When oxygen on the nitrogen site in Fe7GaN2 [Fm-3m] (1-in-8 replacement) is calculated with DFT-PBEsol, the N(E) within ~0.4 eV of E_F is 1.121 states/eV per atom, the spin polarization near the Fermi level is -19.66 %, the total magnetic moment per cell is 45.23 μ_B and the largest local magnetic moment (spin contribution) is 2.975 μ_B.
We ran TM on Sb12P2Se14Te7 [P1] (middle pair) (remark: doubtful: it includes the strain energy of another functional's geometry) and found that its energy of the pair relative to the two isolated defects is 0.062 eV.
When a neutral In vacancy (site 1 of 3) in InAlPSb [Pmm2] (24-atom cell) is calculated with hybrid DFT (HSE06) (remark: doubtful), the total magnetic moment per cell is 0.000 μ_B and the largest local magnetic moment (spin contribution) is 0.000 μ_B.
We ran DFT (r2SCAN) on Ir3CuAl4 [P4/mmm] and found that its cell parameter a is 2.970 angstrom, its c lattice constant is 12.04 angstrom, its calculated density is 11.69 g cm⁻³, its mean NN distance is 2.579 angstrom and its shortest nearest-neighbor distance is 2.558 angstrom.
We ran DFT (r2SCAN) on Al substituting for Si (site 2 of 3) in La2VPt3Si4 [P-4m2] (1 in 16) and found that its energy of substitution is -0.27 eV.
When C substituting for Ge in ilmenite-type MgGeO3 [R-3] (1 in 8) is calculated with DFT (r2SCAN) (remark: doubtful), the energy of substitution is 3.55 eV.
We ran PET-OMat-S (machine-learned potential) on gold on the nickel site (site 1 of 2) in Zr2Ni2P3 [P-1] (1-in-8 replacement) and found that its energy of substitution is 1.72 eV.
We ran DFT (r2SCAN) on Mg2RhNiSb2 [Ibam] and found that its cell parameter a is 6.089 angstrom, its lattice parameter b is 12.41 angstrom, its c lattice constant is 6.005 angstrom, its calculated density is 6.643 g cm⁻³, its mean NN distance is 2.663 angstrom and its shortest nearest-neighbor distance is 2.603 angstrom.
When the (010) surface plane of Mn2GeO4 (manganese orthogermanate) [Pbam] (9.3 Å thick film) is calculated with r2SCAN+rVV10 (remark: not the ground state), the ionization energy is 4.25 eV.
We ran DFT-PBEsol on bismuth on the yttrium site in Y2Pd9Te [P4/mmm] (1-in-4 replacement) and found that its energy of substitution is 2.52 eV.
We ran DFT (r2SCAN) on Sc4Ni3PtCu4Sn4 [P-43m] and found that its N(E) within ~0.4 eV of E_F is 0.369 states/eV per atom and its energy of mixing ΔE_mix (reference states: ScPtCuSn and ScNiCuSn, both in space group F-43m) is 3.140 meV atom⁻¹.
We ran DFT (r2SCAN) on FeIr6Pt [P4/mmm] and found that its cell parameter a is 3.844 angstrom and its c lattice constant is 7.652 angstrom.
We ran rev-vdW-DF2 on TiPtGe2(010) [Pmc21] (19.3 Å thick film) and found that its N(E) within ~0.2 eV of E_F is 0.644 states/eV per atom.
When selenium on the silicon site in thortveitite-type scandium disilicate (1-in-8 replacement) is calculated with DFT-PBEsol, the energy of substitution is 7.99 eV.
We ran HSE12s on Y5RuAg4(101) [P4/mmm] (10.3 Å thick film) (remark: doubtful: it includes the strain energy of another functional's geometry) and found that its γ_surf is 1.23 J/m^2.
When a neutral sulfur-site vacancy (site 4 of 5) in Ti2Mo2S5Se3 [P3m1] (36-atom simulation cell, with respect to the elemental phases) is calculated with rev-vdW-DF2, the defect formation enthalpy ΔH_f is 3.49 eV.
We ran DFT (r2SCAN) on Ca substituting for Ba (site 2 of 2) in Ba3FeSn2O9 [P-3m1] (1 in 9) and found that its cell parameter a is 5.732 angstrom, its c lattice constant is 7.044 angstrom, its average bond length at the dopant site (12 nearest neighbors) is 2.814 angstrom and its per-atom volume change ΔV/V_0 is -1.035 %.
We ran hybrid DFT (HSE06) on monoclinic TbHO2(010) (7.3 Å thick film) and found that its CBM depth below vacuum is 1.19 eV.
When a neutral O interstitial in YNbO4 [P2/c] (24-atom cell, from the pure elements) is calculated with MACE-MPA-0 (machine-learned potential), the defect formation enthalpy ΔH_f is 1.42 eV.
We ran DFT (LDA) on Sn2SSe [R3m] and found that its calculated HOMO-LUMO gap is 0.000 eV.
We ran evGW0@r2SCAN on Cs2Rb2HgBi2 [R-3m] and found that its calculated widest DOS gap near the Fermi level E_F is 1.207 eV and its calculated HOMO-LUMO gap is 1.207 eV.
When a neutral uranium-site vacancy in alpha-uranium(VI) oxide [P-3m1] (periodic cell with 36 atoms) is calculated with PBEsol+U, the total magnetic moment per cell is 5.998 μ_B and the largest local magnetic moment (spin contribution) is 0.532 μ_B.
We ran DFT (LDA) on Zr4Co(110) [Ibam] (10.9 Å thick film) and found that its work function is 3.37 eV.
When a neutral tantalum self-interstitial in Ta4Nb2C3 [P31m] (27-atom simulation cell, with respect to the elemental phases) is calculated with r2SCAN+SOC (remark: doubtful: it includes the strain energy of another functional's geometry), the defect formation enthalpy ΔH_f is 8.59 eV.